compound  symmetry  functional  unscreened plasma energy of the conduction electrons [eV]  lowest bare plasma energy over all polarisations [eV]  energy of the lowest-lying plasmon [eV]  localised surface plasmon Q factor (−ε$_{1}$/ε$_{2}$) for 633 nm light  solar absorptance α$_{s}$ (opaque) [%]  daylight transmission at 10 nm thickness [%]
orthorhombic Y$_{6}$Cu$_{5}$Ag  Cmmm  r2SCAN  4.90  4.78  11.95  0.57  38  51